| compound | system | method | remark | shortest O–La bond [angstrom] | length of the longest oxygen–lanthanum bond [angstrom] | O–Hf bond length to the adsorbate [angstrom] |
|---|---|---|---|---|---|---|
| La2O3(0001) (hexagonal phase, clean surface) | surface O atom (bonded to 3 La, and to Hf of the adsorbate; 0.5 Å above the adsorbate-free surface's top heavy atom) beside the adsorbed product of the step HfCl4 → HfCl3* + Cl*, coverage 0.83 per nm² | r²SCAN+rVV10 | the product may have lower forms | 2.43 | 2.74 | 1.99 |